Calculated properties

compound	case	functional	remark	result
the reaction Ti(C6H6)* → Ti* + C6H6* on Si/Ti-terminated C54-TiSi2(131) (axes a < b < c)	-	rev-vdW-DF2	this method puts whole depositions too far uphill	surface reaction energy ΔE, each adsorbate in its own cell 0.92 eV
(100) surface of TiN, initially bare, where 2.8 N per nm² are each replaced by 3 Cl	recoil ejection of TiCl2 from the surface, TiCl2 kicked as a unit along the outward surface normal, shared ligands included, bound by 3 Ti-N and 5 Cl-Ti bonds, Ti 2.69 Å below the topmost atom, 0.71 nm² supercell, T = 0 K	DFT (r2SCAN)	-	average Bader charge on the bonded Ti neighbours prior to recoil 1.72 e
H3O⁺-assisted hydrolysis of SiF3–OSiH3 (a cluster mimicking SiO2) at the Si–O bond in water	no added explicit water, 1 mol L⁻¹ etchant, associative reaction path	DLPNO-CCSD(T)/CBS//B3LYP-D4 plus ωB97M-V/SMD solvation	this method missed its lab check; with so few waters the barrier may be far off	Gibbs free energy of activation ΔG‡ at 25 °C for the greatest climb from the reactants or any previously reached minimum 115.1 kJ mol⁻¹; common logarithm of the transition-state theory (TST) rate per bond per second in 1 molar etchant at 25 °C -7.4
OH/H-terminated Si0.5Ge0.5(100), OH on dimer Si and H on dimer Ge, on alternate sides of the row	recoil ejection of GeH from the surface, whole GeH group kicked along the outward surface normal, 3 Ge–Si bonds to the surface, group's Ge atom 2.14 Å below the topmost atom, 1.22 nm² cell, 0 K	DFT (r2SCAN)	-	mean Ge–Si anchoring bond length, pre-kick 2.42 Å; d(Ge-H) within the group, prior to the kick 1.55 Å; total Bader charge of the group before recoil -0.29 e
amorphous GaZnO_x (Ga/Zn = 5/1)	Zn atom (bonded to 4 O; 3.05 Å from the defect) at an O vacancy with one H 2.9 Å away (charge -1; as H on metal; the missing O was bonded to 3 Ga; the metals nearest to the vacant site are Ga at 1.6 Å, Ga at 1.6 Å, Ga at 2.1 Å, Ga at 3.4 Å and Ga at 3.4 Å)	DFT (r2SCAN)	not checked against measurements; a learned potential made the glass; metals trap two of the electrons; without the cell's charged background, about 0.2 eV higher per unit of positive charge; with the core hole its sign may differ	Zn 1s binding energy shift without final-state effects, relative to the Zn average in the defect-free film -0.33 eV; initial-state contribution to the Zn 1s binding energy shift, referenced to the same atom with no defect present -0.40 eV
a-InGaZnO (In:Ga:Zn = 3:2:1)	O atom (bonded to 2 In and 1 Ga; 3.63 Å from the defect) at an O vacancy (charge +2; the missing O was bonded to 4 In; nearest metals In at 2.2 Å, In at 2.4 Å, In at 2.5 Å, In at 2.5 Å and In at 3.0 Å)	HSE06 on r2SCAN geometries	such values missed their lab check; a learned potential made the glass; the sign means little, as η is near 1	¹⁷O quadrupolar coupling constant C_Q 5.62 MHz
antiferrodistortive strontium titanium oxide	Re substituting for Ti, charge +1, spin 1, about C1 symmetry, nucleus: Re with 6 O at 1.91 to 2.00 Å, part of the defect and with the most spin	PBEsol on HSE06 geometries	transition-metal guests' couplings missed their lab check; some of the distortion may be the host's own; the orbital term is left out, and may be large	anisotropic ¹⁸⁷Re hyperfine constant b (A∥ = a + 2b) 85.5 MHz
the gas-phase addition MoO2Cl2 + GeH4 → Mo(GeH3O)(OH)Cl2	-	CCSD(T)//ωB97X-D3(BJ)	not checked against measurements	H(products) − H(reactants) at 298 K 15.1 kJ mol⁻¹
diamond cubic elemental silicon	pair made of a substitutional Ge atom and a N interstitial, overall spin moment 1 μB when the defect charge is 0, 0 μB when it is -1, metastable arrangement when it is 0	DFT (r2SCAN)	this method missed its lab check	acceptor ionization energy (0/−1) 0.14 eV; (0/−1) acceptor level below the conduction band 0.63 eV
model of the nitrided SiO2–4H-SiC(11-20) interface	Si atom (bonded to 4 O at 1.60 to 1.64 Å; 5.2 Å from the defect's centre; 3.5 Å into the amorphous SiO2 from the interface) at interstitial H (charge +1; at the interface) in a stack	PBEsol ΔSCF on HSE06 geometries	atoms' shifts narrowly missed their lab check; one small model of the interface; the frozen core made Si's shifts 12% too large in test molecules; includes this model's interface dipole	shift in the silicon 2p core-electron binding energy from its mean inside the pristine 4H-SiC 3.05 eV; initial-state Si 2p CLS vs. the mean line of the defect-free 4H-SiC interior 1.51 eV; final-state shift ΔE_final(Si 2p) vs. the mean line inside defect-free 4H-SiC 1.54 eV
monoclinic gallia	pair made of Be substituting for Ga and Ge substituting for Ga, global-minimum configuration found for each charge state	DD-r2SCAN	not checked against measurements	minimum principal component of the elastic dipole tensor for q = 0 (positive = expansive) -12.5 eV; intermediate eigenvalue of the elastic dipole tensor in charge state 0 (positive for lattice expansion) -11.8 eV; maximum eigenvalue of the elastic dipole tensor P_ij for q = 0 (positive = expansive) -8.3 eV
Gd-doped monoclinic ZrO2 (P21/c) with Gd on 12.5% of cation sites and charge-compensating vacancies on 3.12% of O sites	coherent with the (001) plane of the polar phase at +2% biaxial strain, in its own most stable orientation, one SQS supercell (Zr28Gd4O62)	DFT (LDA)	not checked against measurements; a more distorted form of the stress-free polar phase is lower	energy difference from the polar Pca2_1 film, E − E_film(Pca2_1) -57.0 meV per formula unit